First-principles data

| compound | system | theory | remark | result |
|---|---|---|---|---|
| Al2O3 (amorphous, 7.2 surface OH per nm²) | Br atom (bonded to Ti; accepting an H bond from O; one of 2 alike) of intact adsorbed TiBr4, surface coverage 0.90 nm⁻² | r2SCAN on r2SCAN+rVV10 geometries | one small patch, and a learned potential made the glass; the surface is metastable, as it has a lower form; partly dissociated, with a bond stretched by over 18%; a bond of the surface opens | Bader atomic charge q(Br) in the electronic ground state -0.51 e; net Bader charge of the core-ionized bromine atom, core-hole charge included 0.10 e; Bader electrons gained by the adsorbate upon core-hole creation (overestimates the charge transfer) 0.22; difference between the highest and lowest initial-state Br 3d5/2 shifts of like atoms 0.07 eV |
| pristine Cu(111) | Br atom (in BBr2; bonded to B) of reacted BBr3 (split into BBr2 (on Cu) and Br (on Cu)), surface coverage 1.14 nm⁻² | r2SCAN on r2SCAN+rVV10 geometries | other products may be lower | Bader atomic charge q(Br) in the electronic ground state -0.55 e; net Bader charge of the core-ionized bromine atom, core-hole charge included -0.01 e; Bader electrons gained by the adsorbate upon core-hole creation (overestimates the charge transfer) 0.73 |